First-principles data

r2SCAN gives Cu3Au3As2 (space group Fmmm) a highest zone-centre vibration of the computed cell of 332.2 cm⁻¹.

MACE-MPA-0 (machine-learned potential) gives Mn2RhTi3 (space group P4/mmm) a highest zone-centre vibration of the computed cell of 291.7 cm⁻¹.

PET-OMat-S (machine-learned potential) gives Al4N3As (space group Cm) a highest zone-centre vibration of the computed cell of 625.3 cm⁻¹.

HSE06 predicts that Pb3Sr2BaSe4S2 (space group C2) has a highest zone-centre vibration of the computed cell of 203.7 cm⁻¹ and an energy of mixing from BaSr2Pb3S6 and BaSr2Pb3Se6 in the C2/m structure of 7.156 meV/atom.

PET-OMat-S (machine-learned potential) predicts that VMn2Ga (space group P4/mmm) has a highest zone-centre vibration of the computed cell of 315.1 cm⁻¹.

r2SCAN gives Ca2SeS (space group R-3m) a highest zone-centre vibration of the computed cell of 267.5 cm⁻¹.

PBEsol gives Hg2SeS (space group P-4m2) a highest zone-centre vibration of the computed cell of 254.1 cm⁻¹ and an energy of mixing from HgSe and HgS in the F-43m structure of 4.963 meV/atom.

PBEsol gives SnRb2BrCl3I2 (space group Fmm2) a highest zone-centre vibration of the computed cell of 280.9 cm⁻¹.